{"compound": "bixbyite In2O3", "space_group": "Ia-3", "system": "Ga on In's site next to N on O's site, charge 0, spin 1/2, on the In site with 6 O at a mean 2.19 Å, about C1 symmetry, nucleus: In with 6 O at 2.13 to 2.23 Å, 4.19 Å from the atom with the most spin", "method": "DD-PBE0 on HSE06 geometries", "remark": "the isotropic part lacks core polarization", "¹¹⁵In isotropic hyperfine constant [MHz]": -14.0, "¹¹⁵In anisotropic HF coupling A_aniso (A∥ = A_iso + 2A_aniso) [MHz]": 0.73}
{"compound": "zinc-blende indium phosphide", "space_group": "F-43m", "system": "defect pair of a tin atom occupying an indium lattice site and a phosphorus-site vacancy, charge +1, spin 1/2, about Cs symmetry, nucleus: In with 4 P at 2.55 to 2.57 Å, 7.22 Å from the atom with the most spin", "method": "PBEsol on HSE06 geometries", "remark": "this charge is never the stable one; rough, as it's sensitive to the k-mesh; the isotropic part lacks core polarization", "¹¹⁵In isotropic hyperfine constant [MHz]": 65.9, "¹¹⁵In anisotropic HF coupling A_aniso (A∥ = A_iso + 2A_aniso) [MHz]": 2.74}